{"compound": "tetragonal Cd2Pd5Ag", "space_group": "I4/mmm", "method": "LDA", "remark": "doubtful: it includes the strain energy of another functional's geometry", "Ag3Cd–Pd3Cd mixing energy (Pm-3m endmembers as reference) [meV atom⁻¹]": -31.48}
{"compound": "orthorhombic Cd2Pd3Ag3", "space_group": "Fmmm", "method": "SevenNet-l3i5 (machine-learned potential)", "remark": "doubtful: the cell and its end members may not have kept one structure", "Ag3Cd–Pd3Cd mixing energy (Pm-3m endmembers as reference) [meV atom⁻¹]": -69.76}